Calculated properties

Crystal & Space group & System & Method & Remark & Result & expt. \\
\hline
CrP2 & C2/m & neutral P vacancy, site 4i at 0.4 0 0.1, P-rich & r²SCAN & - & E$_{form}$ 1.47 eV & - \\
beta-Li3TaO4 & C2/c & Li vacancy, site 8f at 0.19 0.12 0.89 & r2SCAN with HSE06 band edges & - & E(0/−) - E$_{VBM}$ 1.30 eV; E$_{CBM}$ - E(0/−) 4.91 eV & - \\
La3CoWO6S3 & P63/m & La vacancy & r2SCAN with HSE06 band edges & further charges may be stable & E(+/2−) - E$_{VBM}$ 0.36 eV; E$_{CBM}$ - E(+/2−) 1.61 eV; E(2−/3−) - E$_{VBM}$ 0.91 eV; E$_{CBM}$ - E(2−/3−) 1.06 eV & - \\
Pd$_{2}$Si & P4/nmm & (100)-oriented surface, terminated by half a layer of Pd$_{2}$Si over Pd$_{2}$Si & r²SCAN & - & electron work function 4.60 eV & Pd2Si (P-62m): work function 5.1 eV (approximate mid-value of reported values) \\
MgZnO2 & Pmc21 & neutral O vacancy, site 2b at 0.5 0.33 0.11, O-rich & r²SCAN & - & defect formation energy without geometry optimisation 5.46 eV; total magnetic moment change ΔM 0.0 μ_B & - \\
Rb2PtCl6 & Fm-3m & Rb on Pt's site & r2SCAN+rVV10 with HSE06 band edges & - & number of unpaired electrons (q = +2) 1; number of unpaired electrons (q = +1) 0.00; number of unpaired electrons (q = -1) 0.00; number of unpaired electrons (q = -2) 1; number of unpaired electrons (q = -3) 0.00 & - \\
AuAg$_{3}$S$_{2}$ & R32 & (02$\bar{2}$1)-oriented surface, terminated by S over Ag, from the bulk band edges & HSE & - & ionization potential 6.22 eV & - \\
SrCrO4 & I41/a & F on O's site & HSE & - & E(+/0) - E$_{VBM}$ 1.96 eV; E$_{CBM}$ - E(+/0) 1.89 eV & - \\
Nb$_{2}$MnS$_{6}$ & C2/m & - & r2SCAN+rVV10 & - & shortest Mn–S bond length 2.27 Å; shortest Nb–S bond length 2.49 Å & - \\
WSrO$_{4}$ & P4/nbm & Cl incorporated on the O sublattice (ClO), under the most favorable growth conditions for the defect & r2SCAN with HSE06 band edges & further charges may be stable & formation energy for E$_{F}$ in the middle of the band gap 1.19 eV & - \\
Sn$_{5}$BF$_{13}$ & P2$_{1}$/c & Si incorporated on the B sublattice (SiB), under the most favorable growth conditions for the defect & r2SCAN+rVV10 with HSE06 band edges & further charges may be stable & formation energy for E$_{F}$ in the middle of the band gap 1.10 eV & - \\
ZnAs$_{2}$ & P4$_{3}$2$_{1}$2 & Ge incorporated on the As sublattice (GeAs), site multiplicity 8, Wyckoff letter b, coordinates 0.17, 0.69, 0.45 & r2SCAN with HSE06 band edges & further charges may be stable & E(0/−) - E$_{VBM}$ 0.49 eV; E$_{CBM}$ - E(0/−) 1.24 eV & - \\
ScLiI$_{4}$ & C2/m & - & HSE & - & computed single-layer band gap 2.60 eV & - \\
BiIn$_{3}$Te & P2$_{1}$/m & (10$\bar{1}$)-oriented surface, terminated by In over Te & r2SCAN+rVV10 & - & electron work function 4.73 eV & - \\
Sc$_{4}$GeTe$_{4}$ & C2/m & (001)-oriented surface, terminated by Te over Sc & r2SCAN+rVV10 & - & E$_{surf}$ 0.43 J/m2 & - \\
chalcopyrite InAgTe$_{2}$ & - & Sn incorporated on the In sublattice (SnIn) & r2SCAN+rVV10 with HSE06 band edges & - & E(+/0) - E$_{VBM}$ 0.79 eV; E$_{CBM}$ - E(+/0) 0.20 eV & - \\
TaCrAlO$_{6}$ & P4$_{2}$nm & (100)-oriented surface, terminated by 3 O over AlCrTa, from the bulk band edges & r²SCAN & - & electron affinity χ 6.47 eV & - \\
Nb1.5V0.5CAs & P63/mmc & random alloy & r²SCAN & - & alloy mixing energy E$_{mix}$ 27.1 meV atom⁻¹; Ω (regular solution model) 0.289 eV per shared site; crystal density 7.58 g/cm³; (V − V$_{Vegard}$)/V$_{Vegard}$ 0.7 % & - \\
CaSrSi & Pnma & neutral vacant Ca site (VCa), at the Ca-rich extreme & r²SCAN & - & defect formation energy without geometry optimisation 3.16 eV & - \\
Fe$_{2}$GeO$_{5}$ & P$\bar{1}$ & (010)-oriented surface, terminated by Fe$_{2}$O$_{4}$ over FeGe$_{2}$O$_{4}$ & r2SCAN+U & - & local magnetic moment of the topmost Fe atoms 3.77 μ_B & - \\
wurtzite GaN & P6$_{3}$mc & vacancy-Be pair (VGa–BeGa) & HSE & Be_Ga–v_Ga(-4) may not be converged; Be_Ga–v_Ga can rearrange into a lower defect & binding energy (Be$_\text{Ga}$′ + Va$_\text{Ga}$′′′ ⇌ (Be$_\text{Ga}$–Va$_\text{Ga}$)′′′′, positive if bound) -1.26 eV & - \\
Al$_{2}$SiTe & I$\bar{4}$2d & Si on the Te site (SiTe) & r2SCAN+rVV10 with HSE06 band edges & - & E(0/−) - E$_{VBM}$ 0.10 eV; E$_{CBM}$ - E(0/−) 1.48 eV; E(−/2−) - E$_{VBM}$ 0.45 eV; E$_{CBM}$ - E(−/2−) 1.13 eV & - \\
Fe$_{2}$Se$_{3}$O$_{12}$ & P2$_{1}$/c & (010)-oriented surface, terminated by O (out of Se$_{2}$O$_{3}$) over 2 O, O, half a layer of Se, O, Se$_{2}$O$_{2}$ (out of Se$_{2}$O$_{3}$), O, 2 O, 2 Fe, O, 2 O, O, 2 Fe, 2 O, O, Se$_{2}$O$_{3}$, O, 2 O, O and 2 Se, from the bulk band edges & HSE & - & electron affinity χ 7.20 eV & - \\
rutile GeO2 & P42/mnm & C on O's site & r2SCAN with HSE06 band edges & further charges may be stable & E(0/−) - E$_{VBM}$ 2.20 eV; E$_{CBM}$ - E(0/−) 1.53 eV & - \\